Computed values

Sigma 3 (111)[1$\bar{1}$0] symmetric tilt GB in fcc silver, uniaxial strain normal to the GB at 0 K (transverse lattice clamped), 12-site supercell, 2.9 Å minimum lateral extent, 14 Å between boundaries, 450 eV cutoff, strain measured from the clean bicrystal
functional: r2SCAN
d(Ag–Ag) of the most-stretched pair at ε = 0%: 2.90 angstrom
centre-to-nearest-nucleus radius of the biggest void at 0% elongation: 2.0 angstrom